Computed values

Mg5Cr7O16 (C222_1) | r²SCAN (remark: the magnetic order is undecided) | net magnetization: 0.29 μB/atom
YHf2N4 (I-42d) | r²SCAN | net magnetization: 0.00 μB/atom
TiFe40Zn7 (P-42m) | r²SCAN | net magnetization: 2.13 μB/atom
SnGe4Si (P4_2/n) | r2SCAN+rVV10 | net magnetization: 0.00 μB/atom
Ba3Sc2WO9 (P-3m1) | HSE06 | net magnetization: 0.00 μB/atom
BaIrSn (P4/nmm) | r2SCAN+rVV10 | net magnetization: 0.00 μB/atom
AlTeI (Pnma) | r²SCAN | net magnetization: 0.00 μB/atom
KNaBaCu4O8 (Fmm2) | r2SCAN+U | net magnetization: 0.00 μB/atom
Ca4Ga7AlO16 (P2_1) | r²SCAN | net magnetization: 0.00 μB/atom
Hf3CuO (Cmcm) | r²SCAN | net magnetization: 0.00 μB/atom
CsAlAs2S5 (P1) | r²SCAN | net magnetization: 0.00 μB/atom
CdZrO3 (Pnma) | r²SCAN | net magnetization: 0.00 μB/atom